Formula	Symmetry	Method	Result
CsPbAsBr6	P312	r2SCAN+rVV10 shifted to the HSE06 gap	n$_{⊥c}$ (λ = 589 nm) 2.18; refractive index along the c axis at 589 nm 2.13
ScHfPdCu	F-43m	r²SCAN	imaginary part of the interband dielectric function at 0.5 eV 113; imaginary part of the interband dielectric function at 0.75 eV 43; imaginary part of the interband dielectric function at 1 eV 19; imaginary part of the interband dielectric function at 1.25 eV 10; imaginary part of the interband dielectric function at 1.5 eV 9.7; imaginary part of the interband dielectric function at 2 eV 6.9
Ba3GaAs3	Pnma	r2SCAN+rVV10	centroid of the occupied As 4s PDOS (E$_{VBM}$ = 0) -9.57 eV; per-atom electron population of the occupied As(4p) states 4.5; centroid of the occupied As 4p PDOS (E$_{VBM}$ = 0) -1.36 eV
Bi$_4$La$_4$O$_3$S$_8$F	I$\bar{4}$2m	r2SCAN+rVV10	optical reflectivity R at 450 nm 40 %; optical reflectivity R at 550 nm 38 %; optical reflectivity R at 633 nm 36 %; optical reflectivity R at 650 nm 35 %
C16H6O8Pb2	C2/m	r2SCAN+rVV10	stiffness matrix element C$_{46}$ 7.1 GPa
Sn$_4$Pd$_4$Y$_3$	Immm	r²SCAN	real relative permittivity (n² − k²) at 633 nm 4.7; imaginary part of the dielectric function at 633 nm 17
TiBiS$_2$	P2/c	r²SCAN	small-sphere absorption in water over the 400–700 nm range 22 μm²/μm³; small-sphere absorption in water over the 700–1350 nm range 9.8 μm²/μm³
Ca2WN3	P-1	r²SCAN	ratio of bulk modulus to shear modulus 2.39; speed of sound (longitudinal) 5.08 km s⁻¹; shear-wave speed c$_s$ 2.63 km s⁻¹; mean sound speed 2.95 km s⁻¹; Debye temperature T$_D$ 354 K; κ$_{min}$ 0.94 W/m·K
Mo$_5$W$_7$	C2/m	r²SCAN	worst-axis resistivity scaling figure of merit ρ$_0$ × λ 9.29 ×10⁻¹⁶ Ω m²
Al$_4$RhSc$_5$	P4/mmm	r²SCAN	ΔH$_f$ -0.59 eV atom⁻¹
Hg$_3$Eu	P6$_3$/mmc	r²SCAN	europium electric field gradient (V$_{zz}$) 1.40 ×10²¹ V/m²; η$_Q$(Eu) 0.00; magnitude of the Eu quadrupole coupling constant 30.5 MHz; position of the highest-frequency peak in the europium NQR spectrum 9.16 MHz
CuCrF6	R-3	HSE	calculated energy band gap 1.73 eV